First-principles data

Pt(001) on MoO3(100) (molybdite structure) was studied in r²SCAN+rVV10 (remark: this method failed a lab check: a work of adhesion's change between two substrates), where its W$_{sep}$ equals 0.69 J/m^2, its W$_{adh}$ (upper limit 2 × metal surface energy) equals 0.69 J/m^2 and its wetting angle θ equals 137 degrees.
Within HSE06 hybrid DFT, C49-TiSi$_{2}$(010)/Si(001):Cl_i (interface site) (1.69·10¹⁴ at./cm²) (remark: another sort of site lies lower; the contact is strongly strained; a lone dopant may differ; an idealized interface; the same calculation in r2SCAN failed its lab check) is found to have an energy difference, interstitial in the Si interior minus principal interface site of 3.17 eV, an interfacial interstitial energy relative to the main interface site of 0.00 eV, a substitutional site energy on the Si site in the first atomic layer of C49-TiSi$_{2}$, relative to the main interface site of -0.80 eV and an interstitial site energy inside C49-TiSi$_{2}$, referenced to the main interface site of 6.99 eV.
Within r²SCAN+rVV10, tetragonal TiAl$_{3}$(112) with a cubic TmAu(110) overlayer is found to have a W$_{sep}$ of 2.51 J/m^2, a shortest interatomic distance across the interface of 2.61 Å and a Φ(TmAu) − Φ(TiAl$_{3}$) of -0.73 eV.
Within r²SCAN+rVV10 with HSE06 band edges, a cubic AlP(110)/tetragonal MgF$_{2}$(100) stack is found to have a valence-band edge of AlP above that of MgF$_{2}$ of 5.89 eV and a conduction-band edge of AlP above that of MgF$_{2}$ of -1.48 eV.
Zn(0001) on top of Al$_{2}$O$_{3}$(0001) (corundum structure) was studied in r²SCAN+rVV10, where its interface distance d$_{int}$ equals 2.28 Å.
Within r²SCAN with HSE06 band edges, a ZrNi$_{2}$Si$_{2}$/3C-SiC(100) Schottky junction (remark: this method failed its lab check) is found to have a φ$_{Bn}$ of 0.55 eV and a φ$_{Bp}$ of 1.68 eV.
tetragonal BaHfN$_{2}$(001) with a delafossite PtCoO$_{2}$(01$\bar{1}$2) overlayer was studied in r²SCAN+rVV10, where its shortest interatomic distance across the interface equals 2.74 Å and its interface dipole equals 2.93 eV.
Within r²SCAN+rVV10 with HSE06 band edges, a rhombohedral YOF(0001)/tetragonal TeO$_{2}$(110) stack is found to have a valence-band edge of YOF above that of TeO$_{2}$ of -0.61 eV and a conduction-band edge of YOF above that of TeO$_{2}$ of 1.92 eV.
Im-3m Na(111) on P63/mmc MoSe2(0001) was studied in r²SCAN+rVV10, where its shortest interatomic distance across the interface equals 2.93 Å and its interface dipole equals -1.74 eV.
Within r²SCAN+rVV10, hexagonal ZnS(0001)A [4H polytype] with a rhombohedral TlSbTe$_{2}$(0001) overlayer is found to have a W$_{sep}$ of 0.31 J/m^2, a shortest interatomic distance across the interface of 2.67 Å and an interface dipole of -0.57 eV.
the Hg$_{0.6875}$Zn$_{0.3125}$Te–Hg$_{0.625}$Mg$_{0.375}$Te heterointerface, pseudomorphic on CdTe(001) was studied in HSE06 + SOC, where its conduction-band edge of Hg$_{0.625}$Mg$_{0.375}$Te above that of Hg$_{0.6875}$Zn$_{0.3125}$Te equals 0.307 eV, its valence-band edge of Hg$_{0.6875}$Zn$_{0.3125}$Te above that of Hg$_{0.625}$Mg$_{0.375}$Te equals 0.284 eV, its computed energy gap of Hg$_{0.6875}$Zn$_{0.3125}$Te equals 0.176 eV and its computed energy gap of Hg$_{0.625}$Mg$_{0.375}$Te equals 0.767 eV.
the Ba$_{0.5}$Ca$_{0.5}$GeO$_{3}$–SrHf$_{0.5}$Ti$_{0.5}$O$_{3}$ heterointerface, pseudomorphic on SrTiO$_{3}$(001) was studied in a dielectric-dependent hybrid + SOC, where its valence-band edge of Ba$_{0.5}$Ca$_{0.5}$GeO$_{3}$ above that of SrHf$_{0.5}$Ti$_{0.5}$O$_{3}$ equals 0.211 eV, its computed energy gap of Ba$_{0.5}$Ca$_{0.5}$GeO$_{3}$ equals 2.129 eV and its computed energy gap of SrHf$_{0.5}$Ti$_{0.5}$O$_{3}$ equals 4.808 eV.